DFT results

## TaMoS3Te (Pm)
rev-vdW-DF2 results
density of electronic states g(E) within roughly 0.4 eV on either side of the Fermi level: 0.352 states/eV per atom

## Sb3Se4 (R-3m), substitutional S on the Se site (S_Se) (3-fold site), sublattice concentration 1/16
HSE06+D3(BJ) results
density of electronic states g(E) within roughly 0.4 eV on either side of the Fermi level: 0.334 states/eV per atom